| Crystal | Symmetry | Case | Method | Remark | Result |
|---|---|---|---|---|---|
| Cl-covered Ir(111) at a coverage of 7.9 Cl atoms/nm², starting from the clean surface | - | reaction Cl(g) → Cl(surface), 0.76 nm² supercell | r2SCAN+rVV10 | this method missed its lab check | mean reaction energy (from zero up to this coverage) -3.18 eV |
| zinc-blende GaAs | F-43m | Sb on Ga's site, charge +1, 1 unpaired electron | DFT-r2SCAN | - | distance from Sb to As (the nearest As) 2.67 Å; stretching force constant between Sb and As (the nearest As) 5.6 eV/Å²; distance from Sb to As (the 2nd to 4th nearest As) 2.69 Å; stretching force constant between Sb and As (the 2nd to 4th nearest As) 4.7 eV/Å² |
| gas-phase dissociation Ta(NEt)F3 → Ta(NEt)F2 + F | - | - | PBE0-D3(BJ)//ωB97X-D3(BJ) | not checked against measurements | bond dissociation energy at 0 K 6.36 eV |
| ZrO2:Al,Ga (P21/c monoclinic), Al on 3.12% and Ga on 3.12% of cation sites, compensating vacancies on 1.56% of O sites | - | fully relaxed, single Zr30AlGaO63 SQS | HSE06 on r2SCAN+rVV10 geometries | not checked against measurements | highest filled level relative to the polar Pca21 phase's (aligned at the anions) 0.06 eV; lowest empty level relative to the polar Pca21 phase's (aligned at the anions) 0.10 eV |
| O2* on NiSi(010) (Ni/Si termination, cell with b < a < c) | - | - | rev-vdW-DF2 | some starts fell apart, so it may be short-lived | zero-point energy change on adsorption 0.04 eV; net Bader charge on the adsorbate -1.66 e; work function change on adsorption (one adsorbate per 1.16 nm²) 0.32 eV; highest harmonic wavenumber of the adsorbate 566 cm-1 |
| TiN (100), bare | - | reaction CoCp(CO)2 → Co(CO)2* + C5H5* (CoCp(CO)2 = dicarbonyl(cyclopentadienyl)cobalt), surface cell area 1.16 nm² | r2SCAN+rVV10 | the saddle may be that of another motion | Co-C distance at the transition state (a bond that the reaction breaks, shortest of 5) 3.01 Å; Co-C distance at the transition state (a bond that the reaction breaks, longest of 5) 5.26 Å; lower bound on the transition state's imaginary frequency 63 cm-1; zero-point correction to the transition-state energy (relative to the separated reactants) -0.11 eV |
| hexagonal lanthanum sesquioxide | P-3m1 | La vacancy, spin magnetic moments of 1 and 0 μB in charge states -2 and -3, respectively | DFT-r2SCAN | one charge is never the lowest (negative U); the host also self-traps holes; such energies were too low in their lab check | vertical photoionization energy (hole release from charge -2) 1.58 eV |
| gaseous SnMe(SiH3) | - | name: methyl(silyl)tin | ωB97M-V//ωB97X-D3(BJ) | not checked against measurements | vertical ionization energy 7.98 eV; adiabatic ionization energy (the cation is rearranged) 7.03 eV; vertical electron affinity 1.22 eV; adiabatic electron affinity 1.35 eV; anion vertical detachment energy 1.41 eV |
| vacancy-compensated Sc-doped Hf0.5Zr0.5O2 in the antipolar Pbca structure, 6.25% Sc on cation sites, 1.56% V_O on O sites | - | lattice-matched to the polar phase's (111) plane under -2% biaxial strain, own minimum-energy orientation, cation disorder from a single Hf15Zr15Sc2O63 SQS | r2SCAN+rVV10 | - | effective coordination number of Sc 6.3; mean bond length of Sc 2.123 Å; effective coordination number of Hf 6.8; mean bond length of Hf 2.118 Å; effective coordination number of Zr 6.7; mean bond length of Zr 2.131 Å |
| bare ruthenium(0001) | - | HfCl4 adsorbed on a full inhibitor layer of trichloro(propyl)silane (bound by Si(nPr)Cl3 → SiC3H7Cl* + 2 Cl*; 1.3 per nm²), surface cell area 1.57 nm² | r2SCAN+rVV10 | the inhibitors move aside, over an unknown barrier | shortest distance from the molecule's Hf to the surface's Ru 2.75 Å; shortest distance from the molecule's Hf to an inhibitor's Cl 2.49 Å; height of the precursor's Hf above the undisturbed layer's top heavy atom -3.2 Å; net Bader charge of the adsorbed molecule -0.12 e |
| amorphous Al2O3 with 7.2 OH per nm² | - | Cl atom (bonded to Ge; Cl-Ge 2.23 Å) of intact adsorbed GeCl4, coverage 0.90 per nm² | r2SCAN on r2SCAN+rVV10 geometries | one small patch, and a learned potential made the glass; the surface is metastable, as it has a lower form; a bond of the surface opens | Bader charge of Cl (ground state) -0.56 e; Bader charge of Cl (with the core hole, counting its charge) 0.09 e; adsorbate's gain of Bader electrons with the core hole (which overstates the charge transfer) 0.09 |
| otherwise H-covered 4H-SiC(000-1) with bilayer steps | - | band of the Si-H stretch of SiH3 bonded to Si (the higher in wavenumber of 2 such; one mode per cell) at the reacting site after the step SiH4(g) → SiH3* + H* (at an atom of a step's edge and the lower terrace's nearest (bare Si and bare C); with very narrow terraces), 2.6 nm² surface cell | rev-vdW-DF2 | the product may have lower forms | mean length of the stretching bonds 1.498 Å |
| AlN (aluminium nitride) | - | C at the Al position, neutral, off-center C, 1 unpaired electron, defect concentration 1×10²⁰ cm⁻³ | r2SCAN + T-matrix and Boltzmann transport | this method missed its lab check; leaves out scattering by the defect's spin or reorientation | mean phonon-defect scattering rate (2 THz) 0.29 ns⁻¹; mean phonon-defect scattering rate (3 THz) 1.5 ns⁻¹; mean phonon-defect scattering rate (4 THz) 5.3 ns⁻¹; mean phonon-defect scattering rate (6 THz) 85 ns⁻¹; mean phonon-defect scattering rate (8 THz) 100 ns⁻¹; mean phonon-defect scattering rate (12 THz) 120 ns⁻¹ |
| pristine (110) facet of rutile-phase SnO2 | - | etch step HCl(g) → Cl (on 1 Sn) + H (on 1 O) (HCl splitting its H-Cl bond, starting over Sn and O), cell area 1.29 nm² | HSE06-D3(BJ)//r2SCAN+rVV10 | sensitive to the slab's thickness | calculated gap of the thin slab with its surface states (before the step) 2.39 eV; highest occupied level of the slab (before the step, relative to vacuum) -8.66 eV; lowest unoccupied level of the slab (before the step, relative to vacuum) -6.28 eV; calculated gap of the thin slab with its surface states (with the products adsorbed) 2.42 eV |
| gaseous ZrF4(NMe3) | - | - | PBE0-D3(BJ) | - | Zr-F distance (centre to ligand) 1.916 Å; Zr-N distance (centre to ligand) 2.464 Å; intrinsic atomic orbital charge on the central Zr 1.92 e; Bader charge on the central Zr 2.78 e |
| β-Si3N4(0001) with 6.0 NH2 and 6.0 NH per nm² | - | band of the N-H stretch of hydrogen-bonded NH bonded to Hf and Si (one mode per cell) at the reacting site after the step N-H* + HfCp(NMe2)3 → N-Hf(C5H5)(NMe2)2* + HNMe2, 1.5 nm² cell | DFT-PBEsol | such values missed their lab check in r2SCAN+rVV10; the product may have lower forms | harmonic wavenumber 3172 cm-1 |